Computed values

r2SCAN meta-GGA predicts that cleavage along a (10-10) plane doped with C at Al sites in hexagonal AlN (aluminium nitride) [P6$_3$mc, No. 186] (wurtzite, 1.62 C atoms/nm² (1 per 4 primitive surface cells), charge-neutral supercell, cleaved across an interlayer spacing of 1.79 Å, both faces terminated by Al and N) (remark: not checked against measurements) has a change in the work of rigid separation from the pure host value, per carbon atom of -1.58 eV, a maximum traction under rigid separation of 46.4 GPa and a relative change in peak traction with respect to the pure crystal of 4.3 %.